DFT results

non-crystalline SiO₂ with 4.1 surface OH groups per square nanometer, reaction Ru(C6H6)(chd) → Ru(C6H6)* + chd (Ru(C6H6)(chd) = (benzene)(1,3-cyclohexadiene)ruthenium) at a full inhibitor layer of acetic acid (bound by AcOH + OH* → C2H3O2* + H2O; 3.4 per nm²), 1.45 nm² cell, gas at 10 Pa by transition-state theory on optB88-vdW//r2SCAN+rVV10 (remark: not checked against measurements; from a constrained structure, not a true saddle; one patch of a glass that a learned potential made; the constraint may raise the top; the products lie above the transition state; the slab has a lower form; with estimated vibrations) → Arrhenius Ea of the reaction from the adsorbed state at 250 °C 2.78 eV, log10 of the first-order rate constant for reaction of the adsorbed species, in s⁻¹, at 250 °C -14.0, log10 of the reaction probability per surface collision at 250 °C -23.8
bare Ru(0001), reaction TiCl4 → TiCl3* + Cl* at a full inhibitor layer of aniline (bound by aniline → C6H6N* + ½ H2; 1.9 per nm²), 1.57 nm² cell, gas at 10 Pa by transition-state theory on rev-vdW-DF2//r2SCAN+rVV10 (remark: not checked against measurements; with estimated vibrations) → Arrhenius Ea of the reaction from the adsorbed state at 250 °C 0.09 eV, log10 of the first-order rate constant for reaction of the adsorbed species, in s⁻¹, at 250 °C 12.2, decadic logarithm of the reverse reaction rate constant, k in s⁻¹, at 250 °C 10.8, log10 of the forward turnover frequency in s⁻¹ at 250 °C, neglecting the reverse reaction 4.2
a-Si₃N₄ slab terminated by NH₂ (4.3 nm⁻²) and NH (4.3 nm⁻²), reaction N-H* + Mo(NtBu)2(NMe2)2 → N-Mo(NtBu)2(NMe2)* + HNMe2 (Mo(NtBu)2(NMe2)2 = bis(tert-butylimido)bis(dimethylamido)molybdenum), 2.33 nm² cell, gas at 10 Pa by transition-state theory on optB88-vdW//r2SCAN+rVV10 (remark: r2SCAN+rVV10 missed its lab check on sticking probabilities; its edge-sharing tetrahedra may be unusually reactive; one patch of a glass that a learned potential made; the slab has a lower form) → Arrhenius Ea of the reaction from the adsorbed state at 250 °C 0.67 eV, log10 of the first-order rate constant for reaction of the adsorbed species, in s⁻¹, at 250 °C 3.5, decadic logarithm of the reverse reaction rate constant, k in s⁻¹, at 250 °C 11.5, log10 of the reaction probability per surface collision at 250 °C -4.0
clean tungsten (110) surface, reaction Hf(NEtMe)4 → C12H31HfN4* + H* (by C-H scission; Hf(NEtMe)4 = tetrakis(ethylmethylamido)hafnium) at a full inhibitor layer of bis(dimethylamino)dimethylsilane (bound by SiMe2(NMe2)2 → SiC4H12N* + C2H6N*; 1.3 per nm²), 1.48 nm² cell, gas at 10 Pa by transition-state theory on optB88-vdW//r2SCAN+rVV10 (remark: not checked against measurements; an unconfirmed saddle; with estimated vibrations) → Arrhenius Ea of the reaction from the adsorbed state at 250 °C 1.63 eV, log10 of the first-order rate constant for reaction of the adsorbed species, in s⁻¹, at 250 °C -6.3, log10 of the reaction probability per surface collision at 250 °C -17.5
non-crystalline Al₂O₃ with 7.2 surface OH groups per square nanometer, reaction O-H* + WCl5 → O-WCl4* + HCl, 1.11 nm² cell, gas at 10 Pa by transition-state theory on rev-vdW-DF2//r2SCAN+rVV10 (remark: this method missed its lab check on sticking probabilities; a lower path may exist; includes a surface proton's move; one patch of a glass that a learned potential made; the adsorbed molecule has a nearly broken bond; the slab has a lower form; with estimated vibrations) → Arrhenius Ea of the reaction from the adsorbed state at 250 °C 0.78 eV, log10 of the first-order rate constant for reaction of the adsorbed species, in s⁻¹, at 250 °C 6.2